First-principles data

Task: estimate the GGA-PBEsol result for BaMoV2O8 (P-3m1) (remark: doubtful: the result may have an error that comes from the set-up or the analysis).
Answer: lowest optical phonon at the zone centre (negative if imaginary) -285.8 cm⁻¹

Q: What does GGA-PBEsol give for orthorhombic Al3PtTi2 (Cmmm)?
A: The volume is 15.1 Å³/atom.

Task: estimate the r2SCAN+rVV10 result for H4SnNCl3 (R3).
Answer: energy of formation -0.84 eV/atom

Task: estimate the GGA-PBEsol result for In5Ga2PSb6 (R3m) (+1% biaxial strain in the (0001) plane).
Answer: volume 32.0 Å³/atom